Relaxed structures from a DFT study of interstitial O near the interface of amorphous HfO2 on amorphous InGa3Zn2O8

They can include metastable forms and reference structures, such as a clean host or a free molecule. Learned potentials proposed many of the starting structures, and made any amorphous part.

A periodic cell (Ga30Hf40In10O161Zn20, charge -2), relaxed in r2SCAN:
261
Lattice="11 0 0 0 11 0 0 0 25.96" pbc="T T T"
O 0.55 1.29 0.346
Ga 0.841 4.807 0.253
Ga 1.772 9.32 0.542
O 4.171 0.019 0.642
O 4.445 5.73 0.734
O 0.521 7.989 0.791
In 9.624 2.362 0.949
O 10.205 5.828 0.938
O 3.416 8.455 0.908
Zn 4.667 1.892 1.098
O 7.73 9.946 1.267
Zn 7.23 0.819 1.705
O 1.79 5.519 1.711
O 7.075 5.884 1.691
Zn 6.98 8.046 1.797
In 9.761 9.85 1.837
O 0.954 10.327 1.883
O 6.209 2.705 2.029
Ga 1.356 1.269 2.114
Zn 5.559 4.622 2.067
Ga 4.455 9.826 2.098
O 0.589 3.09 2.222
O 3.083 2.044 2.262
Ga 0.488 6.776 2.291
O 8.93 7.813 2.338
O 9.207 0.971 2.514
O 8.893 3.804 2.492
Ga 8.782 5.827 2.489
In 3.397 6.784 2.53
O 5.795 0.048 2.839
O 5.184 8.098 2.846
Zn 2.462 3.802 2.99
O 1.639 7.892 3.183
Ga 10.552 3.972 3.422
O 4.134 4.886 3.415
O 3.26 10.166 3.447
Zn 7.413 3.03 3.5
O 10.495 5.808 3.513
Ga 1.399 9.722 3.772
O 10.237 9.682 3.937
O 1.099 0.775 3.966
Zn 3.785 0.948 3.986
O 8.113 6.125 4.28
In 8.932 8.074 4.533
Ga 6.606 10.76 4.483
In 10.029 0.874 4.574
O 1.775 4.674 4.724
Ga 5.392 7.903 4.729
O 6.984 8.979 4.7
O 3.53 6.969 4.859
O 10.333 3.1 4.987
O 6.553 3.628 5.016
O 7.976 0.775 5.208
O 3.368 2.311 5.236
Ga 3.528 5.094 5.267
O 5.222 0.408 5.472
Ga 7.217 5.214 5.585
O 1.571 9.338 5.619
O 5.932 6.496 5.757
Ga 0.445 4.236 5.995
Zn 5.068 2.754 6.082
Ga 2.745 8.077 6.13
O 10.884 0.442 6.427
In 1.824 1.378 6.359
O 4.572 8.716 6.368
O 9.617 8.089 6.468
Zn 10.953 9.465 6.771
O 4.282 4.542 6.851
O 10.726 5.554 6.996
Ga 4.786 10.459 6.979
Ga 7.694 0.935 7.102
O 1.449 3.317 7.161
O 8.051 5.198 7.241
Zn 5.673 7.325 7.44
O 3.188 0.134 7.495
O 6.354 2.255 7.469
Ga 9.21 6.654 7.554
O 9.052 2.199 7.671
O 2.19 7.308 7.674
O 6.352 10.557 7.936
O 8.836 10.634 7.956
Ga 10.237 0.908 8.335
O 7.47 7.609 8.261
Zn 0.965 5.918 8.363
O 1.06 1.134 8.573
In 7.802 3.583 8.6
O 0.584 9.582 8.652
Ga 4.295 4.658 8.765
Ga 7.688 9.399 8.803
O 4.614 6.625 8.91
Zn 1.705 2.938 8.977
Ga 2.19 10.549 8.982
Zn 5.475 1.651 9.078
O 3.787 2.874 9.15
O 10.245 6.839 9.227
Ga 2.93 7.45 9.408
O 3.636 9.195 9.381
O 6.117 4.603 9.574
O 2.401 5.455 9.634
Ga 10.821 8.654 10.034
O 7.184 2.08 10.078
In 6.409 6.663 10.13
O 9.048 9.253 10.216
O 9.932 1.134 10.33
O 6.461 8.951 10.36
O 8.915 4.138 10.464
O 4.962 0.653 10.589
O 1.455 7.837 10.634
O 2.304 0.147 10.716
Ga 9.589 5.852 10.704
Ga 4.797 9.851 10.706
O 1.263 3.054 10.831
Ga 8.241 0.941 11.049
In 3.376 1.929 11.144
Zn 0.526 0.417 11.21
O 8.171 6.833 11.223
Ga 1.934 4.782 11.438
Zn 7.226 3.512 11.507
O 3.646 4.013 11.658
O 0.035 5.27 11.681
Ga 7.955 8.815 11.674
O 5.181 6.709 11.844
In 10.293 3.032 11.945
O 0.09 9.552 11.924
O 7.652 10.677 12.24
O 4.527 9.366 12.425
Ga 4.814 5.081 12.482
Ga 1.193 8.061 12.509
O 8.313 2.102 12.561
O 2.156 6.356 12.84
O 0.147 1.309 12.972
O 6.277 4.114 13.008
O 3.19 1.165 13.108
Zn 5.72 8.054 13.208
O 1.454 3.823 13.34
O 10.63 7.383 13.413
O 7.615 8.261 13.375
Zn 10.391 10.395 13.485
Zn 3.472 10.291 13.629
O 9.81 4.109 13.8
Hf 0.279 5.503 13.844
Hf 7.453 0.824 14.082
Hf 1.757 2.077 14.086
O 2.162 8.643 14.084
O 4.305 5.265 14.323
Zn 8.976 7.514 14.508
O 5.807 2.018 14.744
Hf 3.194 6.92 14.697
O 8.918 10.673 14.745
Hf 5.66 3.992 15.049
O 4.942 7.935 14.983
O 0.418 10.57 15.134
O 6.109 10.598 15.297
O 8.568 2.126 15.351
O 1.673 5.68 15.361
O 3.255 10.652 15.545
O 3.21 2.615 15.556
O 7.27 5.039 15.591
O 10.067 5.939 15.594
O 0.65 1.992 15.805
Hf 9.089 4.107 15.752
Hf 10.009 0.812 16.101
Hf 4.64 0.984 16.113
O 7.981 7.905 16.13
Hf 1.611 9.412 16.164
Hf 6.18 8.844 16.427
O 2.74 7.639 16.622
O 0.009 8.069 16.749
O 10.956 4.037 16.984
O 5.424 3.922 17.071
Hf 0.664 6.158 17.052
Hf 1.883 2.955 17.18
O 10.057 10.359 17.537
O 5.961 1.17 17.638
O 5.495 7.148 17.562
O 8.444 4.237 17.694
Hf 9.141 8.462 17.744
Hf 6.83 5.571 17.811
O 3.505 1.812 17.909
O 9.561 1.799 17.891
O 7.473 9.638 17.944
O 4.937 9.675 17.942
O 2.147 10.063 17.926
O 2.167 4.809 18.014
Hf 3.696 8.044 18.445
O 1.062 1.776 18.628
O 8.235 6.804 18.665
Hf 5.283 2.799 18.825
Hf 10.057 3.612 18.86
O 10.744 5.722 18.876
O 1.665 7.49 19.01
Hf 6.398 10.889 19.234
Hf 10.066 0.395 19.272
Hf 2.662 0.465 19.336
O 6.085 4.72 19.454
O 10.128 8.392 19.558
O 3.842 6.406 19.675
O 6.918 2.054 19.814
Hf 1.775 5.6 19.916
O 4.621 0.902 20.015
O 3.261 9.382 20.114
O 8.354 10.775 20.133
O 8.843 4.488 20.232
O 0.766 10.747 20.192
O 0.708 3.893 20.324
O 4.16 3.412 20.43
Hf 9.452 6.461 20.424
O 9.825 2.067 20.48
Hf 0.962 8.734 20.519
O 6.133 9.713 20.961
O 2.338 1.58 21.152
Hf 4.727 5.283 21.19
Hf 7.623 3.233 21.28
O 0.396 6.747 21.261
O 8.038 7.643 21.302
Hf 0.534 2.291 21.526
O 2.646 5.554 21.744
Hf 8.111 9.587 21.807
Hf 4.353 9.013 21.88
O 10.265 9.435 21.933
Hf 4.18 1.977 22.001
O 6.625 4.86 22.002
O 5.284 7.144 22.02
O 2.266 8.393 22.16
O 9.128 5.675 22.437
O 6.198 2.111 22.496
O 4.192 10.934 22.52
O 4.218 3.944 22.909
Hf 7.224 6.639 22.934
O 8.648 2.818 22.974
O 0.429 3.47 23.124
Hf 1.601 6.711 23.078
O 0.393 0.922 23.22
O 7.225 8.656 23.498
O 8.665 10.732 23.472
Hf 10.668 10.117 23.742
Hf 9.601 4.389 23.905
O 0.298 8.153 23.941
O 3.116 1.685 24.007
O 4.252 8.898 24.021
Hf 7.01 2.18 24.402
O 3.089 6.345 24.393
O 0.299 5.754 24.533
O 5.775 5.939 24.48
Hf 3.87 10.836 24.558
O 6.026 0.277 24.669
Hf 1.224 2.171 24.65
O 8.48 6.441 24.704
Hf 4.099 4.464 24.795
O 1.859 10.241 24.918
Hf 7.489 9.953 25.127
O 8.019 3.841 25.158
O 5.354 2.966 25.39
Hf 10.168 7.327 25.386
Hf 4.601 7.438 25.383
O 10.645 3.482 25.516
O 2.289 3.803 25.467
O 9.598 9.379 25.479
O 8.149 1.196 25.84
Zn 7.162 5.426 25.816
O 6.251 8.405 25.945

A periodic cell (Ga30Hf40In10O161Zn20, charge +1, net moment 1 μB), relaxed in HSE06:
261
Lattice="11 0 0 0 11 0 0 0 25.96" pbc="T T T"
O 6.225 8.414 0.015
Ga 0.823 4.86 0.093
O 0.584 1.286 0.35
Ga 1.775 9.346 0.533
O 4.493 5.745 0.662
O 4.315 10.96 0.661
O 10.229 5.856 0.899
O 0.43 8.106 0.856
O 3.42 8.448 0.864
Zn 4.765 1.864 0.954
In 9.739 2.398 1.061
O 7.702 9.946 1.29
O 1.775 5.508 1.577
Zn 7.283 0.814 1.712
O 7.15 5.811 1.669
Zn 7.024 7.952 1.763
In 9.762 9.769 1.82
Zn 5.662 4.544 1.947
O 1.028 10.335 1.945
Ga 1.367 1.226 2.102
O 3.111 1.985 2.115
O 6.218 2.608 2.113
Ga 4.506 9.741 2.083
Ga 0.483 6.751 2.234
O 0.54 2.952 2.336
In 3.449 6.77 2.306
O 8.93 7.752 2.366
O 9.322 0.839 2.478
Zn 2.476 3.802 2.503
Ga 8.855 5.664 2.501
O 8.998 3.753 2.573
O 5.192 8.027 2.877
O 5.768 0.023 3.002
O 1.733 7.793 3.11
O 4.134 4.883 3.182
Zn 7.555 2.95 3.526
O 10.545 5.804 3.519
O 3.329 10.121 3.453
Zn 3.975 0.973 3.634
Ga 1.507 9.592 3.718
Ga 10.968 4.008 3.773
O 10.279 9.576 3.964
O 1.158 0.697 4.07
O 8.124 6.016 4.304
O 1.748 4.209 4.411
In 10.076 0.735 4.497
In 8.993 7.925 4.509
Ga 6.708 10.604 4.505
Ga 5.407 7.781 4.745
O 7.027 8.832 4.745
Ga 3.28 5.027 4.822
O 3.456 6.847 4.912
O 8.046 0.823 5.013
O 10.204 2.912 5.038
O 6.625 3.515 5.052
O 3.638 1.942 5.212
Ga 7.197 5.144 5.583
O 1.602 9.221 5.575
O 5.854 6.358 5.808
O 5.823 0.266 5.992
In 1.892 1.169 6.006
Zn 5.245 2.499 5.988
Ga 2.751 7.967 6.173
O 4.081 4.333 6.427
O 4.563 8.619 6.387
O 9.707 7.849 6.459
O 10.832 0.282 6.555
Zn 10.997 9.272 6.666
Ga 7.551 1.042 6.823
Ga 10.48 3.347 6.796
Ga 4.746 10.314 7.125
O 1.105 2.614 7.298
O 7.945 5.137 7.299
O 10.563 5.087 7.341
O 3.479 4.873 7.441
O 3.031 10.956 7.38
Zn 5.625 7.155 7.516
O 6.381 2.284 7.566
O 9.139 2.256 7.596
Ga 9.152 6.55 7.635
O 2.055 7.438 7.785
O 8.363 10.688 7.829
Ga 9.986 0.556 8.242
Zn 0.964 5.866 8.309
O 7.393 7.588 8.302
O 5.812 10.37 8.595
In 7.738 3.561 8.697
O 0.386 9.815 8.663
Ga 7.464 9.376 8.889
Ga 2.206 10.3 8.901
Zn 1.793 2.612 9.021
O 4.589 6.598 9.087
Zn 5.516 1.467 9.179
O 3.818 2.805 9.207
O 10.225 6.881 9.219
Ga 4.201 4.617 9.505
Ga 2.867 7.389 9.521
O 3.489 9.17 9.593
O 2.338 5.503 9.742
O 6.123 4.588 9.835
O 1.96 0.738 9.967
Ga 10.731 8.686 10.028
O 9.944 0.994 10.061
O 7.21 2.01 10.071
O 8.973 9.311 10.152
In 6.42 6.674 10.277
O 8.921 4.147 10.431
O 6.466 8.862 10.533
O 1.342 7.883 10.634
Ga 9.598 5.857 10.689
Ga 4.878 9.87 10.721
O 4.859 0.684 10.795
O 1.255 3.112 10.8
Ga 8.341 0.942 11.031
Zn 0.514 0.445 11.171
In 3.321 1.966 11.201
O 8.234 6.873 11.243
Zn 7.195 3.49 11.523
O 3.721 4.154 11.476
Ga 1.864 4.795 11.521
O 10.982 5.272 11.722
Ga 8.008 8.836 11.73
O 5.177 6.713 11.944
O 0.09 9.626 11.895
In 10.271 3.144 12.02
O 7.749 10.703 12.239
O 4.508 9.365 12.421
O 8.364 2.137 12.49
Ga 1.14 8.067 12.525
Ga 4.812 5.104 12.594
O 0.042 1.347 12.838
O 2.131 6.351 12.835
O 2.872 0.991 12.951
O 6.254 4.09 13.03
Zn 5.734 8.114 13.247
O 1.464 3.797 13.303
O 10.608 7.395 13.409
O 7.636 8.276 13.409
Zn 10.398 10.455 13.493
Zn 3.46 10.236 13.66
O 9.832 4.128 13.861
Hf 0.277 5.534 13.895
Hf 7.436 0.822 14.113
Hf 1.623 2.012 14.105
O 2.112 8.628 14.083
O 4.291 5.23 14.389
Zn 8.945 7.465 14.561
O 5.753 2.021 14.748
Hf 3.192 6.94 14.727
O 8.942 10.702 14.753
O 4.932 7.937 14.999
Hf 5.734 4.003 15.086
O 0.542 10.792 15.075
O 8.498 2.145 15.346
O 6.14 10.613 15.271
O 1.675 5.688 15.383
O 3.083 2.47 15.511
O 3.297 10.589 15.545
O 7.333 5.047 15.611
O 10.08 5.954 15.614
O 0.463 2.201 15.756
Hf 9.145 4.094 15.829
Hf 9.979 0.864 16.111
Hf 4.62 0.969 16.135
O 7.963 7.882 16.181
Hf 1.57 9.46 16.171
Hf 6.182 8.864 16.448
O 2.712 7.683 16.611
O 10.998 8.107 16.717
O 5.414 3.975 17.066
O 10.969 4.121 17.062
Hf 0.688 6.205 17.095
Hf 1.854 2.995 17.165
O 10.122 10.389 17.498
O 5.968 1.217 17.618
O 5.498 7.196 17.578
O 8.457 4.282 17.739
Hf 6.86 5.624 17.825
Hf 9.143 8.5 17.753
O 9.551 1.845 17.879
O 3.513 1.867 17.89
O 4.943 9.729 17.909
O 7.498 9.7 17.909
O 2.154 10.084 17.912
O 2.185 4.836 18.015
Hf 3.693 8.084 18.439
O 1.072 1.779 18.562
O 8.252 6.849 18.699
Hf 5.286 2.838 18.81
Hf 10.074 3.654 18.913
O 10.764 5.766 18.92
O 1.666 7.514 18.992
Hf 10.079 0.424 19.249
Hf 6.418 10.945 19.214
Hf 2.686 0.497 19.314
O 6.114 4.747 19.45
O 10.142 8.441 19.55
O 3.84 6.443 19.663
O 6.922 2.094 19.802
Hf 1.788 5.626 19.922
O 4.64 0.939 19.988
O 3.276 9.422 20.086
O 8.368 10.813 20.114
O 0.779 10.796 20.182
O 0.75 3.896 20.323
O 8.886 4.528 20.296
O 9.889 2.081 20.442
O 4.19 3.447 20.426
Hf 9.464 6.513 20.451
Hf 0.968 8.78 20.503
O 6.143 9.755 20.912
O 2.384 1.588 21.126
Hf 4.735 5.33 21.176
Hf 7.579 3.29 21.265
O 0.409 6.798 21.27
O 8.064 7.703 21.325
Hf 0.582 2.269 21.505
O 2.662 5.608 21.744
Hf 4.381 9.064 21.848
Hf 8.095 9.646 21.799
O 10.261 9.473 21.935
Hf 4.218 2.01 21.986
O 6.626 4.927 21.988
O 5.28 7.194 21.998
O 2.278 8.454 22.129
O 6.221 2.164 22.507
O 9.118 5.74 22.511
O 4.25 10.975 22.525
O 8.69 2.789 22.891
O 4.227 3.967 22.882
Hf 7.219 6.705 22.934
O 0.493 3.443 23.111
Hf 1.624 6.79 23.052
O 0.434 0.923 23.214
O 7.111 8.754 23.448
O 8.659 10.755 23.489
Hf 10.651 10.156 23.733
Hf 9.678 4.319 23.794
O 3.174 1.712 24.029
O 0.353 8.227 23.986
O 4.24 8.931 23.986
Hf 7.094 2.227 24.395
O 5.773 5.973 24.432
O 3.071 6.348 24.395
O 0.27 5.795 24.458
Hf 3.933 10.864 24.553
O 6.082 0.334 24.699
Hf 1.268 2.147 24.657
O 8.387 6.765 24.747
Hf 4.11 4.481 24.754
O 8.031 3.981 24.974
O 1.936 10.316 24.967
Hf 7.481 9.936 25.12
Hf 4.62 7.46 25.286
O 5.416 3.034 25.409
Hf 10.162 7.365 25.361
O 10.657 3.479 25.496
O 2.306 3.809 25.456
O 9.586 9.427 25.488
Zn 7.223 5.525 25.75
O 8.196 1.349 25.902

A periodic cell (Ga30Hf40In10O161Zn20), relaxed in HSE06:
261
Lattice="11 0 0 0 11 0 0 0 25.96" pbc="T T T"
O 6.23 8.424 0.002
Ga 0.822 4.88 0.103
O 0.608 1.322 0.36
Ga 1.769 9.377 0.546
O 4.306 0.003 0.665
O 4.483 5.775 0.699
O 10.23 5.873 0.894
O 0.407 8.15 0.854
O 3.41 8.484 0.886
Zn 4.766 1.902 0.988
In 9.741 2.435 1.087
O 7.693 9.983 1.276
O 1.779 5.558 1.573
Zn 7.293 0.857 1.713
O 7.146 5.841 1.675
Zn 7.022 7.995 1.768
In 9.757 9.795 1.815
O 1.034 10.383 1.949
Zn 5.662 4.582 2.002
Ga 1.385 1.272 2.119
O 6.223 2.646 2.144
Ga 4.497 9.803 2.103
O 3.126 2.035 2.16
Ga 0.47 6.785 2.23
O 0.534 2.99 2.329
In 3.445 6.815 2.369
O 8.931 7.784 2.35
O 9.329 0.855 2.474
Zn 2.492 3.86 2.531
Ga 8.836 5.679 2.519
O 8.969 3.767 2.613
O 5.213 8.096 2.856
O 5.768 0.076 2.999
O 1.696 7.855 3.1
O 4.147 4.906 3.247
O 10.525 5.838 3.51
O 3.332 10.203 3.474
Zn 7.527 2.954 3.614
Zn 4.03 1.062 3.709
Ga 1.508 9.653 3.714
Ga 10.964 4.041 3.775
O 10.27 9.612 3.958
O 1.159 0.739 4.085
O 8.12 6.059 4.308
O 1.731 4.324 4.355
In 10.065 0.748 4.508
In 9.012 7.95 4.5
Ga 6.708 10.628 4.491
Ga 5.437 7.817 4.729
O 7.058 8.86 4.708
O 3.486 6.953 4.779
Ga 3.271 5.104 4.886
O 8.018 0.887 4.989
O 10.223 2.906 5.025
O 6.612 3.58 5.132
O 3.672 2.038 5.288
Ga 7.228 5.206 5.629
O 1.611 9.285 5.564
O 5.832 6.368 5.771
O 5.824 0.223 5.994
In 1.928 1.169 6.014
Ga 2.778 8.025 6.101
Zn 5.118 2.841 6.211
O 9.78 7.817 6.425
O 4.568 8.649 6.353
O 10.79 0.277 6.56
O 3.186 4.726 6.705
Zn 0.016 9.28 6.674
Ga 7.442 1.021 6.798
Ga 10.502 3.279 6.789
Ga 4.738 10.319 7.142
O 10.829 5.035 7.198
O 1.108 2.547 7.342
O 4.459 4.456 7.324
O 8.137 5.14 7.275
O 3.017 10.945 7.391
Ga 9.529 6.378 7.522
Zn 5.502 7.105 7.499
O 6.378 2.284 7.606
O 9.15 2.28 7.613
O 2.112 7.356 7.67
Zn 1.584 5.431 7.784
O 8.301 10.699 7.819
Ga 9.917 0.57 8.226
O 7.171 7.633 8.331
O 0.407 9.752 8.643
O 5.76 10.414 8.635
In 7.744 3.559 8.695
Ga 7.402 9.37 8.899
Ga 2.202 10.263 8.913
Zn 1.81 2.509 9.066
O 4.539 6.576 9.106
Zn 5.518 1.424 9.243
O 10.161 6.857 9.203
O 3.823 2.711 9.28
Ga 4.272 4.556 9.32
Ga 2.804 7.315 9.466
O 2.399 5.354 9.613
O 3.467 9.113 9.577
O 6.153 4.575 9.812
Ga 10.701 8.592 9.949
O 1.984 0.675 10.02
O 9.941 0.957 10.051
O 7.221 1.991 10.084
O 8.963 9.287 10.129
In 6.419 6.698 10.216
O 8.933 4.12 10.433
O 1.317 7.806 10.601
O 6.456 8.898 10.593
Ga 9.598 5.841 10.666
Ga 4.829 9.827 10.746
O 1.206 3.057 10.806
O 4.897 0.639 10.907
Ga 8.347 0.92 11.041
Zn 0.496 0.385 11.168
In 3.356 1.937 11.259
O 8.229 6.848 11.253
Ga 1.862 4.744 11.438
Zn 7.205 3.488 11.514
O 3.679 4.093 11.524
O 0.003 5.261 11.697
Ga 8.024 8.801 11.728
O 5.224 6.669 11.93
O 0.095 9.579 11.903
In 10.277 3.123 12.005
O 7.824 10.676 12.271
O 4.413 9.26 12.421
O 8.357 2.124 12.5
Ga 1.133 8.033 12.501
Ga 4.796 5.074 12.56
O 0.014 1.304 12.835
O 2.138 6.332 12.819
O 2.856 0.951 12.986
O 6.245 4.063 13.02
Zn 5.73 8.07 13.224
O 1.429 3.753 13.304
O 10.603 7.361 13.403
O 7.629 8.266 13.42
Zn 10.384 10.416 13.493
Zn 3.443 10.199 13.668
O 9.814 4.125 13.845
Hf 0.291 5.505 13.867
Hf 7.447 0.812 14.108
Hf 1.581 1.972 14.102
O 2.078 8.599 14.103
O 4.303 5.223 14.379
Zn 8.937 7.427 14.547
O 5.748 2.011 14.746
Hf 3.19 6.923 14.712
O 8.942 10.685 14.777
O 4.931 7.926 14.996
Hf 5.749 4 15.061
O 0.547 10.797 15.083
O 6.136 10.605 15.268
O 8.495 2.133 15.351
O 1.681 5.666 15.373
O 3.052 2.43 15.515
O 7.348 5.038 15.6
O 10.094 5.936 15.609
O 3.307 10.555 15.557
O 0.427 2.212 15.757
Hf 9.158 4.081 15.818
Hf 9.973 0.852 16.119
Hf 4.614 0.96 16.123
O 7.963 7.857 16.183
Hf 1.57 9.445 16.165
Hf 6.184 8.851 16.43
O 2.707 7.66 16.612
O 10.995 8.096 16.718
O 5.426 3.973 17.057
O 10.971 4.115 17.074
Hf 0.691 6.194 17.078
Hf 1.846 2.985 17.158
O 10.131 10.38 17.508
O 5.962 1.215 17.613
O 5.499 7.189 17.576
O 8.462 4.28 17.734
Hf 9.142 8.491 17.748
Hf 6.861 5.617 17.812
O 9.542 1.836 17.889
O 3.512 1.871 17.893
O 4.953 9.719 17.911
O 7.502 9.697 17.895
O 2.168 10.062 17.914
O 2.186 4.827 18.014
Hf 3.693 8.083 18.432
O 1.07 1.758 18.55
O 8.25 6.845 18.702
Hf 5.284 2.839 18.801
Hf 10.067 3.651 18.913
O 10.766 5.768 18.92
O 1.669 7.516 19
Hf 6.412 10.938 19.2
Hf 10.081 0.416 19.253
Hf 2.687 0.49 19.31
O 6.119 4.745 19.447
O 10.139 8.44 19.552
O 3.839 6.437 19.656
O 6.918 2.097 19.8
Hf 1.785 5.625 19.915
O 4.638 0.937 19.985
O 3.282 9.419 20.092
O 8.361 10.812 20.105
O 0.785 10.79 20.183
O 0.751 3.892 20.316
O 8.887 4.528 20.303
O 9.895 2.075 20.446
O 4.196 3.449 20.429
Hf 9.461 6.516 20.45
Hf 0.97 8.777 20.501
O 6.137 9.758 20.907
O 2.382 1.591 21.123
Hf 4.728 5.336 21.174
Hf 7.564 3.3 21.263
O 0.405 6.802 21.274
O 8.059 7.707 21.326
Hf 0.582 2.274 21.509
O 2.656 5.614 21.742
Hf 8.087 9.652 21.792
Hf 4.38 9.072 21.857
O 10.252 9.484 21.93
Hf 4.214 2.016 21.989
O 6.617 4.939 21.991
O 5.272 7.2 21.997
O 2.276 8.461 22.134
O 6.214 2.176 22.51
O 9.11 5.754 22.515
O 4.253 10.983 22.532
O 8.682 2.804 22.89
O 4.221 3.978 22.891
Hf 7.207 6.717 22.939
O 0.489 3.457 23.108
Hf 1.621 6.797 23.055
O 0.427 0.937 23.221
O 7.094 8.769 23.435
O 8.648 10.767 23.48
Hf 10.64 10.168 23.726
Hf 9.675 4.332 23.793
O 3.169 1.723 24.023
O 0.346 8.24 23.982
O 4.236 8.943 24.002
Hf 7.088 2.251 24.403
O 5.757 5.991 24.447
O 3.069 6.366 24.401
O 0.266 5.81 24.458
Hf 3.929 10.879 24.562
O 6.084 0.353 24.704
Hf 1.267 2.168 24.661
O 8.376 6.796 24.748
Hf 4.113 4.503 24.762
O 8.016 4.018 24.96
O 1.935 10.332 24.97
Hf 7.472 9.945 25.112
Hf 4.602 7.478 25.325
O 5.411 3.051 25.418
Hf 10.156 7.382 25.361
O 10.649 3.499 25.499
O 2.304 3.831 25.458
O 9.575 9.448 25.475
Zn 7.215 5.553 25.761
O 8.2 1.4 25.908
